At the PBEsol level, the (11-20) surface of LiFeSSe (P3m1) (8.8 Å film) (remark: doubtful: it includes the strain energy of another functional's geometry) shows a surface energy of 0.0 J/m2.
When SiO2 (phase not stated) is measured, the mean surface energy is 0.287 J/m² (surface free energy in vacuo). At the Tersoff (force field) level, the (001) facet of keatite (SiO2) (P43212, No. 96) (4.6 Å film) shows a surface energy of 1.4 J/m2.
According to MACE-MPA-0 (machine-learned potential), the TiTaO4 (110) surface (I41md, No. 109) (9.5 Å film) has a surface energy of 0.7 J/m2.
At the LDA level, the Ti2SiGe (100) surface (C2/m, No. 12) (6.5 Å film) (remark: doubtful: it includes the strain energy of another functional's geometry) shows a surface energy of 1.3 J/m2.
According to LDA, the TiWO5 (100) surface (Pmn21, No. 31) (7.6 Å film) (remark: doubtful: it includes the strain energy of another functional's geometry) has a surface energy of 0.7 J/m2.
According to PBEsol, the Mg3ZnCd2Te6 (010) surface (Cm, No. 8) (20.4 Å film) has a surface energy of 0.3 J/m2.
According to LDA, the (100) surface of Ag5Cl3Br2 (Immm) (7.8 Å film) (remark: doubtful: it includes the strain energy of another functional's geometry) has a surface energy of 0.5 J/m2.
At the LDA level, the (10-10) surface of NiFe (R-3m) (5.0 Å film) (remark: doubtful: it includes the strain energy of another functional's geometry) shows a surface energy of 3.2 J/m2.
At the PET-MAD-S 1.6 (machine-learned potential) level, the CdS (10-10) surface (P63mc, No. 186) (10.9 Å film) shows a surface energy of 0.5 J/m2.
According to rigid-ion Morse (force field), the (010) surface of SnGeO4 (P21/c) (9.4 Å film) has a surface energy of 2.1 J/m2.
According to vdW-DF-cx, the CoGa2 (001) surface (P4/mmm, No. 123) (5.7 Å film) (remark: doubtful: it includes the strain energy of another functional's geometry) has a surface energy of 1.4 J/m2.
According to PBE, the FeCoSi4 (11-20) surface (R-3m, No. 166) (7.6 Å film) (remark: doubtful) has a surface energy of 1.6 J/m2.
According to PET-OMAD-S (machine-learned potential), the WGeSi (110) surface (I4mm, No. 107) (11.5 Å film) has a surface energy of 1.9 J/m2.
Experiment gives Y2O3 (cubic, Ia-3) a mean surface energy of 1.66 J/m² (surface enthalpy). At the LDA level, the (11-20) surface of A-type Y2O3 (P-3m1) (9.2 Å film) (remark: doubtful: it includes the strain energy of another functional's geometry) shows a surface energy of 1.8 J/m2.
According to BLYP, the Ni2AgSn (110) surface (Fm-3m, No. 225) (6.5 Å film) (remark: doubtful: it includes the strain energy of another functional's geometry) has a surface energy of 0.6 J/m2.
Experiment gives Cu (Fm-3m) a mean surface energy of 1.65 J/m² (solid-vapour). According to LDA, the hcp Cu (10-10) surface (13.1 Å film) (remark: doubtful: it includes the strain energy of another functional's geometry) has a surface energy of 1.9 J/m2.